Within r²SCAN, FeGa2Si in P63/mmc is found to have a lowest optical phonon at the zone centre (negative if imaginary) of 96.63 cm⁻¹.
Within HSE06+D3(BJ), HfTiTe4 in P2/m (at 1.5 GPa) is found to have a lowest optical phonon at the zone centre (negative if imaginary) of 79.96 cm⁻¹.
Cu2GaAlTe2Se2 in C2 was studied in MACE-MPA-0 (machine-learned potential), where its lowest optical phonon at the zone centre (negative if imaginary) equals 54.44 cm⁻¹.
W3Ru5 in P-6m2 was studied in PET-OMAD-S (machine-learned potential), where its lowest optical phonon at the zone centre (negative if imaginary) equals 48.23 cm⁻¹.